Computed values

formula & theory & shortest distance across [Å] & interface dipole [eV] \\
\hline
P4/mmm TiAl(101) on P-3m1 MgBe2N2(0001), fit 3 & r2SCAN+rVV10 & 2.24 & 1.54 \\